* Ag₅PtCl₁₂ (P1̄, no. 2): DFT-HSE06 largest unsigned sphere-projected magnetic moment among silver sites 0.40 μ_B, largest unsigned sphere-projected magnetic moment among chlorine sites 0.25 μ_B
* Cu₂UO₂(AsO₄)₂ (C2/m, no. 12): DFT-HSE06 largest unsigned sphere-projected magnetic moment among copper sites 0.78 μ_B
* CaCo₂Mn₄O₁₂ (P1, no. 1): DFT-HSE06 largest unsigned sphere-projected magnetic moment among manganese sites 2.63 μ_B
* Ba2FeTeO6 (C2/m): DFT-HSE06 largest unsigned sphere-projected magnetic moment among iron sites 3.40 μ_B